Calculated properties

| formula | symmetry | method | density of states within about 0.2 eV of the Fermi level [states/eV per atom] |
|---|---|---|---|
| tetragonal Ir2GeB2 | I4/mmm | OFR2 | 0.345 |